interstitially incorporated C close to where the SiO2 film meets the 4H-SiC(1-100) substrate, depth 2.4 Å on the 4H-SiC side of interface 1, 1-C/2-Si bonded at q = +2, 1-C/3-Si bonded at q = -2 | TASK (remark: one site in one model; the defect moves or rebonds away from this site; its depth differs with its charge; the same calculation in HSE06 missed its lab check) | (+1/0) charge transition level above the VBM of 4H-SiC 1.23 eV | (0/-1) charge transition level above the VBM of 4H-SiC 2.10 eV
interstitial C near the interface of Al2O3 on 4H-SiC(0001), 3.1 Å into the amorphous Al2O3 from interface 1, the Si face, (0001), of 4H-SiC against Al2O3, bonded to 1 Al + 2 O at charge +2, bonded to 4 Al at charge -4 | r²SCAN (remark: one site in one model; a metastable level in HSE06; includes a wider rearrangement of the stack; the defect moves or rebonds away from this site; its depth differs with its charge; the same calculation in HSE06 missed its lab check) | (-2/-3) charge transition level above the VBM of 4H-SiC 0.77 eV